Calculated properties

With r2SCAN meta-GGA, we obtain for MgCu$_{2}$/InP(110) an interfacial energy per unit area (γ$_{int}$) of 0.40 J m-2.

Calculations on K/AlGaN$_{2}$(0001) with r2SCAN meta-GGA yield an interfacial energy per unit area (γ$_{int}$) of 1.67 J m-2.

Calculations on a film of Co$_{2}$FeGa(111) on Na$_{2}$O(111) with r2SCAN+rVV10 (remark: this method failed a lab check: work of separation) yield a work of separation per unit area of 1.96 J m-2.

With r2SCAN+rVV10 with HSE06 band edges, we obtain for trigonal Si$_{3}$N$_{4}$(10-10) grown on Ca$_{3}$WO$_{6}$(010) a hole barrier from Si$_{3}$N$_{4}$ into Ca$_{3}$WO$_{6}$ of 2.27 eV and an electron barrier from Ca$_{3}$WO$_{6}$ into Si$_{3}$N$_{4}$ of 3.80 eV.